When a Ga vacancy near the interface of SiO2 on the polar faces of Al0.25Ga0.75N (3.2 Å into the Al0.25Ga0.75N from interface 1, the metal face, (0001), of Al0.25Ga0.75N against SiO2, site bonded to 4 N) is calculated with TASK (remark: one site in one model; the same calculation in HSE06 missed its lab check), the 0/-1 CTL relative to the Al0.25Ga0.75N VBM is 1.02 eV and the -1/-2 CTL relative to the Al0.25Ga0.75N VBM is 1.58 eV. We ran transition-state theory with Eckart tunneling on PBE0-D3(BJ)//ωB97X-D3(BJ) on the protonolysis channel of the gas-phase Al(C2H5)3 + CH3C(O)OH reaction leading to Al(CH3C(O)O)(C2H5)2 + C2H6 (remark: the same calculation in ωB97M-V missed its lab check on rates; in ωB97M-V at 300 °C it's limited by collisions, so only an upper bound; overstated, as the saddle lies below the reactants) and found that its log10 of the high-pressure-limit rate constant (cm³ molecule⁻¹ s⁻¹) at 100 °C is -9.5, its log10 of the high-pressure-limit rate constant (cm³ molecule⁻¹ s⁻¹) at 200 °C is -9.4, its log10 of the high-pressure-limit rate constant (cm³ molecule⁻¹ s⁻¹) at 300 °C is -9.4 and its log10 of the high-pressure-limit rate constant (cm³ molecule⁻¹ s⁻¹) at 400 °C is -9.4. We ran G0W0@ωB97X-D3(BJ)//ωB97X-D3(BJ) on gaseous TiCp2Cl (name: chlorobis(cyclopentadienyl)titanium) (remark: not checked against measurements) and found that its IE of occupied level 7, numbered from the top with degenerate levels merged is 10.6 eV, its IE of occupied level 8, numbered from the top with degenerate levels merged is 11.1 eV, its IE of occupied level 9, numbered from the top with degenerate levels merged is 13.2 eV, its IE of occupied level 10, numbered from the top with degenerate levels merged is 13.3 eV, its IE of occupied level 11, numbered from the top with degenerate levels merged is 14.0 eV and its IE of occupied level 12, numbered from the top with degenerate levels merged is 14.0 eV. We ran r²SCAN on HSE06 geometries on a complex of a substitutional Be atom and a substitutional N atom (Be_C–N_C) in carbon (No. 227) (charge 0, spin 1/2, about Cs symmetry, nucleus: C with 4 C at 1.53 to 1.56 Å, 2.42 Å from the atom with the most spin, mean of 2 alike) (remark: in a test radical the isotropic part was over 25% off the all-electron value) and found that its ¹³C isotropic hyperfine parameter a_iso is 20.5 MHz and its dipolar part of the ¹³C hyperfine interaction, (A∥ − A_iso)/2 is 5.20 MHz.